[r2SCAN] Nb on Ta's site in amorphous TaN, mean over sites (remark: not checked against measurements; a learned potential made the glass; sites were chosen for an easy hop of the host's atom): energy gained on bringing a Ta vacancy from far away to a neighbouring site = -0.08 eV, energy barrier for hopping into an adjacent Ta vacancy = 1.56 eV, activation energy offset from tantalum self-diffusion by vacancy hopping (migration energy difference minus vacancy binding energy) = -0.11 eV
[r2SCAN] a-InGaZnO (In:Ga:Zn = 1:3:6), Zn atom (bonded to 4 O; 3.64 Å from the defect) at interstitial H (charge -1; as a hydroxyl; nearest metals Ga at 2.3 Å, Zn at 2.4 Å, Zn at 2.7 Å, Zn at 2.8 Å and In at 3.0 Å) (remark: not checked against measurements; a learned potential made the glass; metals trap two of the electrons, and in HSE06 such forms are almost never as stable as charge +1; without the cell's charged background, about 0.2 eV higher per unit of positive charge; with the core hole its sign may differ): initial-state ΔBE(Zn 1s) vs. the Zn mean in the defect-free film = 0.28 eV, initial-state zinc 1s core-electron binding energy minus that of the same atom without the defect = 0.19 eV
[harmonic transition-state theory on r2SCAN+rVV10//rev-vdW-DF2] *MoHO2I + *H → *MoO2I + *H2 on Mo(110) (remark: the same calculation in rev-vdW-DF2 missed its lab check on barriers; only an estimate, as no saddle converged): log10(kf/s⁻¹) at 200 °C, per site at unit coverages = 0.2, log10(kf/s⁻¹) at 300 °C, per site at unit coverages = 2.8, log10(kf/s⁻¹) at 400 °C, per site at unit coverages = 4.6
[HSE06 on r2SCAN geometries] low-density a-InGaZnO4 (ρ = 5.53 g/cm³), O atom (bonded to 1 In, 1 Ga and 1 Zn; 3.63 Å from the defect) at an O vacancy holding one H (charge -1; as H on metal; the missing O was bonded to 1 In, 1 Ga and 2 Zn; nearest metals Zn at 1.9 Å, Ga at 1.9 Å, In at 2.3 Å, Zn at 2.4 Å and Ga at 3.5 Å) (remark: such values missed their lab check; a learned potential made the glass; it may ionize in a larger cell; metals trap two of the electrons, and in HSE06 such forms are almost never as stable as charge +1): C_Q(¹⁷O) = 4.42 MHz
[LAK on r2SCAN geometries] amorphous In-Zn-O with In:Zn = 1:2, Zn atom (neighbours O at 1.95, 1.98 and 1.99 Å; nearest metal Zn at 2.65 Å; 2.04 Å from the defect) at an O vacancy holding one H (charge 0; as H on metal; the missing O was bonded to 1 In and 3 Zn; nearest metals Zn at 2.0 Å, Zn at 2.2 Å, Zn at 2.3 Å, In at 2.4 Å and Zn at 2.7 Å) (remark: not checked against measurements; a learned potential made the glass; it may ionize in a larger cell; the isotropic part lacks core polarization; this form is never the stable one in HSE06): A_iso(⁶⁷Zn) = 234 MHz, principal ⁶⁷Zn hyperfine coupling constant of smallest magnitude = 221 MHz, intermediate-magnitude principal value of the ⁶⁷Zn hyperfine tensor = 224 MHz, ⁶⁷Zn hyperfine tensor eigenvalue of greatest magnitude = 256 MHz
[r2SCAN+rVV10] gaseous tris(acetylacetonato)cobalt (Co(acac)3), C atom (bonded to O and 2 C; one of 6 alike), isolated gas-phase molecule: C–O bond length = 1.27 Å, length of the shortest carbon–carbon bond = 1.40 Å, d_max(C–C) = 1.50 Å
[PBE0-D3(BJ)/SMD//B3LYP-D4] the aqueous cleavage of the Si-Br bond of Si(SiH3)3-Br (a cluster model of silicon after a halogen's etch) by F⁻, 3 further explicit waters, etchant at 1 mol/L, associative path (remark: this method missed its lab check; rough, as its top isn't a saddle): Gibbs free energy barrier at 25 °C (largest rise from the reactants or any preceding minimum) = 54.2 kJ mol⁻¹, per-bond log10 TST rate (rate in s⁻¹) for 1 M etchant at T = 25 °C = 3.3
[r2SCAN] interstitial Co in p-OSG (SiCOH), CH3/Si = 2/3, net charge 0, mean of the cells (remark: the glass is a bond-switching model): Bader charge on the cobalt (Co) atom before migration = 0.85 e, M_tot (initial state of migration) = 2.3 μB, d_min(Co–X), X = any atom, migration initial state = 1.54 Å, deformation energy of the glass, initial site of the hop = 5.05 eV
[scalar-relativistic r2SCAN] isolated neutral O–Ne atom pair, lowest state found, head-on (180° c.m. scattering), c.m. energies (remark: not checked against measurements): distance of closest approach r0 at E = 1000 eV = 0.2802 Å, distance of closest approach r0 at E = 3000 eV = 0.1554 Å
[transition-state theory with Eckart tunneling on r2SCAN-D4//ωB97X-D3(BJ)] gas-phase protolysis Si(CH3)3(N(CH3)2) + HCl → SiCl(CH3)3 + HN(CH3)2 (remark: the same calculation in ωB97M-V missed its lab check on rates; overstated, as the saddle lies below the reactants): log₁₀ of the rate coefficient in cm³ molecule⁻¹ s⁻¹ at 100 °C in the high-pressure limit = -15.9, log₁₀ of the rate coefficient in cm³ molecule⁻¹ s⁻¹ at 200 °C in the high-pressure limit = -15.6, log₁₀ of the rate coefficient in cm³ molecule⁻¹ s⁻¹ at 300 °C in the high-pressure limit = -15.3, log₁₀ of the rate coefficient in cm³ molecule⁻¹ s⁻¹ at 400 °C in the high-pressure limit = -15.1
[r2SCAN] carborundum (No. 186), Si-site Al impurity at the basal 30° Shockley partial dislocation with C core, 4H polytype, Burgers vector 1/3⟨1-100⟩, line along ⟨11-20⟩, glide plane (0001), core structure: glide set, with its core atoms paired along the line, one defect per 12.3 Å of line (remark: this method missed its lab check in Si): defect–dislocation binding energy for q = -1, positive for attraction = 0.37 eV
[transition-state theory on HSE06-D3(BJ)//r2SCAN+rVV10] amorphous SiO2 with 4.1 OH/nm², (1,3-cyclohexadiene)(p-cymene)ruthenium adsorbed on a full inhibitor layer of (dimethylamino)trimethylsilane (bound by SiMe3(NMe2) + H* → SiC3H9* + C2H7N; 2.8 per nm²), supercell area 1.45 nm², p_gas = 10 Pa (remark: not checked against measurements; one patch of a glass that a learned potential made; the slab has a lower form; with estimated vibrations): log10 of the equilibrium fractional coverage by the intact molecule at 250 °C, ignoring reactions = -8.9